Simulation summary

Q: What does hybrid DFT (HSE06) give for Ba9Sn4O17 [I-4]?
A: The computed lowest direct bandgap is 3.94 eV.

Task: estimate the r2SCAN+rVV10 result for ordered ScTe0.5S0.5 [R3m].
Answer: D_calc 4.96 g/cm^3, energy relative to competing phases 41 meV/atom, cohesive energy (E_coh) 5.26 eV atom⁻¹ and DOS(EF) 0.12 per eV per atom

Q: What does r2SCANh give for RuZn16Ge8Si7As32 [P-4]?
A: The average volume per atom is 21.9 A^3/atom.

Task: estimate the hybrid DFT (HSE06) result for Gd4Si3O12 [R3].
Answer: average volume per atom 13.0 A^3/atom